Calculated properties

* gallium zinc oxide (amorphous, 1 Ga per 5 Zn), Zn atom (bonded to 4 O; 3.83 Å from the defect) at interstitial H (charge -1; as H on metal; nearest metals Zn at 1.6 Å, Zn at 1.7 Å, Zn at 2.2 Å, Zn at 2.8 Å and Zn at 3.2 Å): HSE06 on r²SCAN geometries (remark: such values missed their lab check; a learned potential made the glass; usually not the lowest form at this charge; includes a lasting rearrangement of the glass; the sign means little, as η is near 1) QCC C_Q for Zn-67 18.1 MHz
* an isolated pair of neutral Co and Ba atoms, lowest electronic state found: scalar-relativistic r²SCAN relative energy E_rel of the second-lowest vs. the lowest electronic configuration found at 2 Å 0.11 eV, relative energy E_rel of the second-lowest vs. the lowest electronic configuration found at 2.2 Å 0.91 eV
* gas-phase reaction TiCl4(OH2) → TiCl4 + H2O: ωB97M(2)//PBE0-D3(BJ) (remark: not checked against measurements) bond dissociation energy at 298 K (as an enthalpy) 30.0 kJ mol⁻¹
* a-In–Ga–Zn–O with cation ratio In:Ga:Zn = 1:1:2, O atom (neighbours Ga at 1.91 Å (which has 5 O), Zn at 2.08 Å (4 O), Zn at 2.09 Å (4 O), In at 2.21 Å (6 O); 2.25 Å from the defect) at an O vacancy (charge +2; the missing O was bonded to 1 In, 1 Ga and 2 Zn; nearest metals Zn at 1.7 Å, In at 2.3 Å, Ga at 2.5 Å, Zn at 3.1 Å and Zn at 3.3 Å), spectrum broadened by 1 eV, photon energies calibrated using the experimental ZnO peak: LAK with a full core hole on r²SCAN geometries (remark: not checked against measurements; a learned potential made the glass; includes a lasting rearrangement of the glass) peak absorption cross section at the oxygen K edge (1st peak out of 4) 0.94 Mb, cross section at the 2nd of 4 maxima in the O K-edge NEXAFS 1.16 Mb, absolute height of the 3rd of 4 oxygen K-edge absorption peaks 0.37 Mb, cross section at the 4th of 4 maxima in the O K-edge XANES 0.40 Mb
* InGaZnO4 (amorphous, low density, 4.75 g/cm³), Zn atom (bonded to 3 O at 1.86 to 1.97 Å), melt-quench model no. 1, without defects: r²SCAN (remark: such values missed their lab check; a learned potential made the glass) QCC C_Q for Zn-67 49.9 MHz, electric field gradient asymmetry parameter 0.45
* amorphous SiO2 with 4.1 OH per nm², reaction [C2H3O2]* + Ru(EtCp)2 → EtCp* + [C2H3O2]Ru(EtCp) (Ru(EtCp)2 = bis(ethylcyclopentadienyl)ruthenium) at a full inhibitor layer of acetic acid (bound by AcOH + OH* → C2H3O2* + H2O; 3.4 per nm²), 1.45 nm² cell, gas at 10 Pa: transition-state theory on optB88-vdW//r²SCAN+rVV10 (remark: not checked against measurements; from a constrained structure, not a true saddle; one patch of a glass that a learned potential made; the slab has a lower form; with estimated vibrations) lg(k/s⁻¹) for the reaction starting from the adsorbed state, 250 °C -17.2
* gas-phase dissociation SiMe3(NMe2) → SiMe2(NMe2) + CH3: B2GP-PLYP-D3(BJ)//ωB97X-D3(BJ) (remark: not checked against measurements) 0 K bond dissociation energy 3.77 eV
* ordered Hf0.5Zr0.5O2 (Pc), point defect Cu_Hf, polar orthorhombic phase, alternating Hf/Zr (001) layers, charge state +2, S = 3/2, approximately C1 symmetry: r²SCAN on HSE06 geometries (remark: a lower, rearranged state exists) total spin population on the Cu atoms 0.01 electrons, total spin population on the Hf atoms -0.04 electrons, total spin population on the O atoms 3.08 electrons, total spin population on the Zr atoms -0.05 electrons
* a-In–Ga–Zn–O with cation ratio In:Ga:Zn = 4:2:3, In atom (bonded to 6 O; 3.59 Å from the defect) at an O vacancy (charge +2; the missing O was bonded to 1 In, 1 Ga and 1 Zn; nearest metals Zn at 2.0 Å, Ga at 2.5 Å, In at 2.5 Å, Zn at 3.2 Å and Ga at 3.6 Å): HSE06 on r²SCAN geometries (remark: such values missed their lab check, which had only other elements; a learned potential made the glass) ¹¹⁵In quadrupolar coupling constant C_Q -215 MHz
* amorphous HfO2 with 6.7 OH per nm², C atom (bonded to 3 H and O) of intact adsorbed MeOH, coverage 0.84 per nm²: r²SCAN+rVV10 (remark: one small patch, and a learned potential made the glass) C–H bond length 1.09 Å, C–O bond length 1.43 Å, height above the topmost non-hydrogen atom of the adsorbate-free surface -0.6 Å
* V_Al–O_N at the 180° (21-30) DW in w-AlN, IDB* wall with one kink per 2.5 unit cells, moving by kink propagation, q = -2, defect sites (0.333, 0.667, 0) and (0.333, 0.667, -0.5) in the non-polar parent cell, wall area per defect 82 Å²: r²SCAN+rVV10 (remark: not checked against measurements; the defect partly reverses its neighbours; uncorrected for its images' field, which can attract the wall) energy of attraction between the defect and the domain wall (negative if they repel) 0.294 eV, magnitude of the defect energy difference between the two domains 0.862 eV
* amorphous Si3N4 with surface densities of 4.3 NH2 and 4.3 NH per nm², reaction N-H* + Mo(C6H6)2 → N-Mo(C6H6)(C6H6·H)*, 1.16 nm² supercell: r²SCAN+rVV10 (remark: this method missed its lab check on barriers; a lower path may exist; an approximate top, which may be no true saddle; its edge-sharing tetrahedra may be unusually reactive; one patch of a glass that a learned potential made; the slab has a lower form) energy barrier with respect to the adsorbed state 1.82 eV